* substitutional In at the Zr site 1.1 Å below the Si-terminated ZrSi₂(021) surface, cell axes ordered c < a < b, In displaced from the lattice site after relaxation: RPBE on rescaled rev-vdW-DF2 geometries (remark: the same calculation in rev-vdW-DF2 missed its lab check on pure metals) ΔE_sub (In from InH₃(g) − 3/2 H₂(g), Zr to Zr(s)) 0.91 eV